First-principles data

Within r2SCAN+rVV10, a surface Al atom (bonded to 6 Ru and 2 Al, and to F of the adsorbate; 0.2 Å above the adsorbate-free surface's top heavy atom; one of 2 alike) beside intact adsorbed TiF4 on clean RuAl(110) (adsorption density 1.00 nm⁻²) is found to have a d<sub>min</sub>(Al–Ru) of 2.56 Å, a largest bond length d(Al–Ru) of 2.69 Å, a shortest Al-Al bond distance of 2.98 Å, a max. Al-Al bond distance of 3.02 Å and an Al–F(ads) bond length of 1.85 Å.